Simulation summary

| compound | space group | case | method | theoretical widest gap near the Fermi level [eV] | theoretical gap between filled and empty levels [eV] |
|---|---|---|---|---|---|
| Mg3Se4Zn | P-43m | Te_Se defect, x_Te = 25% | DFT-HSE06 | 2.703 | 2.703 |
| In2O7Si2 | Fd-3m | Hg_In defect, 1 in every 8 substituted | optPBE-vdW | 1.866 | 0.000 |
| NaAuO2 | Cmcm | neutral O interstitial, 48-atom cell | GW (G0W0@r2SCAN) | 3.224 | 3.224 |
| Hf3S2Se2Te2 | C2 | - | mBJ | 0.852 | 0.852 |